Simulation summary

DFT (PBE) predicts that rhombohedral In4 Pd5 Tm1 (space group #166) has a shear modulus of 29 GPa and a Young's modulus of 80 GPa.
r2SCAN+rVV10 predicts that SbCH3Cl2 (space group P21/m) has a calculated band gap of 3.4 eV.
r2SCAN+rVV10 gives cubic I1 Te1 Zr1 (space group #216) a largest atomic moment of 0.31 μB, a magnetisation of 0.00 T and a lead of parallel spins over the best other order of -7 meV per magnetic atom.
r2SCAN meta-GGA predicts that orthorhombic B1 Li1 N4 Si2 (space group #26) has a magnetic moment of 0.0 μB per atom.